With PET-OMat-S (machine-learned potential), we obtain for MgCN2 [R-3m, #166] ([11-20], [1-100] shear strain component = +0.75%) a strain energy of 0.091 meV atom⁻¹ and a shearing stress of 0.357 GPa.
Calculations on Ti4Al3 [I4/mmm] with r²SCAN yield a DOS near E_F (about ±0.2 eV) of 1.009 states/eV per atom.
Calculations on yttrium hafnium nitride (YHf2N3) [P-3m1, #164] ([0001] axis strained uniaxially by -2%) with r2SCAN+D3(BJ)-ATM yield a calculated band gap E_g of 0.0 eV.
With GGA-PBEsol, we obtain for Be2CuInS4 [I-42m] (on the lattice of Be2CuGaS4) a static k value of 9.
With GGA-PBEsol, we obtain for the Fe-Co compound Fe2Co [P-3m1, #164] ((0001)-plane biaxial strain: -1.5%) a magnetization M of 2.3 μB per atom.
With DD-r2SCANH, we obtain for CdI2-type SiS2 [P-3m1, #164] ([11-20], [0001] shear strain component = +2.4%) a calculated band gap E_g of 2.5 eV.
Calculations on Zn2CdSSe2 [Cm, #8] with GGA-PBEsol yield a mean atomic volume of 23 Å3/atom.
With rev-vdW-DF2, we obtain for As2S2Se [R3m, #160] (same cell size and shape as Sb2S2Se) a calculated E_g^dir of 0.521 eV.
With r2SCAN+rVV10, we obtain for PbBrI [P21/m] (+1% biaxial strain in the (100) plane) (remark: without LO-TO splitting) a top zone-centre optical mode of 120 1/cm.
With SCAN, we obtain for manganese iridium cobalt germanide (MnIrCoGe) [F-43m, #216] (remark: doubtful: it includes the strain energy of another functional's geometry) an enthalpy of formation of -0.5 eV/atom.
Calculations on barium aluminum indium oxide (Ba2AlInO5) [Fmm2, #42] with PBEsol+D3 yield a hole conductivity effective mass (directional harmonic mean) of 2.323 m_e.
With PET-MAD-S 1.6 (machine-learned potential), we obtain for AuAg3TeSe [R3, #146] ((0001)-plane biaxial strain: +1.6%) (remark: without LO-TO splitting) a top zone-centre optical mode of 199 1/cm.
Calculations on Cd3MgSe3S [R3m, #160] with WC yield an electron band mass of 0.11 m_e.
Calculations on ZnLaCaSbO6 [Cm, #8] with SevenNet-0+D3(BJ) (machine-learned potential) yield an incompressibility of 137 GPa.
Calculations on Pt5Se6Te4 [P3m1] (+0.75% uniaxial strain along [11-20]) with r2SCAN+D3(BJ) yield an average Poisson strain of -0.305 %.
Calculations on Al2SiS [I-42d, #122] with PET-MAD-S 1.6 (machine-learned potential) yield a lowest zone-center optical phonon frequency (negative if imaginary) of 120.0 1/cm, an average lattice thermal conductivity at room temperature of 26.45 W m⁻¹ K⁻¹, a phonon thermal conductivity perpendicular to the c-axis at room temperature of 26.90 W m⁻¹ K⁻¹, a c-axis component of the lattice thermal conductivity tensor at room temperature of 25.56 W m⁻¹ K⁻¹ and a κ_l,avg (300 K, no isotope scattering) of 26.68 W m⁻¹ K⁻¹.
With HSE06, we obtain for calcium hafnium nitride (CaHfN2) [I41/amd, #141] a calculated band gap E_g of 1.1 eV.
With MACE-MPA-0 (machine-learned potential), we obtain for GaAl3N4 [C2/m] a mean atomic volume of 9 Å3/atom.
With DD-RSH-CAM, we obtain for rhodium aluminum bromide (RhAlBr6) [C2, #5] (same cell size and shape as RhAlCl6) a calculated band gap E_g of 3.6 eV.
With r²SCAN, we obtain for Ca4MgTe5 [Immm] (remark: without LO-TO splitting) a top zone-centre optical mode of 214 1/cm.
Calculations on Be2Li2PAs [P-6m2, #187] with r²SCAN yield an electron band mass of 0.31 m_e.
With rev-vdW-DF2, we obtain for In2Ag2S3Se [C2, #5] (remark: doubtful: the gap is so narrow that the bands may be inverted) an electron band mass of 0.06 m_e.
Calculations on sodium magnesium rhodium hydride (NaMgRhH6) [F-43m, #216] with mBEEF yield a calculated E_g^dir of 4.273 eV.
Calculations on strontium calcium sulfide (Sr3CaS4) [Pm-3m, #221] with SG4 yield an incompressibility of 54 GPa.